{"formula": "YMo2W2Cu3O12", "sg": "C2/m", "xc": "PBEsol", "remark": "doubtful", "alloy formation enthalpy from the Im-3 parent compounds YW4Cu3O12 and YMo4Cu3O12 [meV/atom]": -10.42}